Calculated properties

Task: estimate the harmonic transition-state theory on r²SCAN+rVV10//rev-vdW-DF2 result for the CH3CH2CH(a) → CH3CH2C(a) + H(a) step on the C49-TiSi2(021) slab terminated by Si (bulk cell with a < c < b) (remark: the same calculation in rev-vdW-DF2 missed its lab check on barriers).
Answer: log10 of the forward rate constant in s⁻¹ (200 °C) 6.5, log10 of the forward rate constant in s⁻¹ (300 °C) 7.7, log10 of the forward rate constant in s⁻¹ (400 °C) 8.5 and log10 of the backward rate constant in s⁻¹ (300 °C, per site at unit coverages) 2.9

Task: estimate the harmonic transition-state theory on RPBE//rev-vdW-DF2 result for the reaction CH2CH(CH2)O* → CH2CHCH2* + O* on Ir(211).
Answer: log10 of the forward rate constant in s⁻¹ (200 °C) 5.2, log10 of the forward rate constant in s⁻¹ (300 °C) 6.6, log10 of the forward rate constant in s⁻¹ (400 °C) 7.7 and log10 of the backward rate constant in s⁻¹ (300 °C, per site at unit coverages) -8.4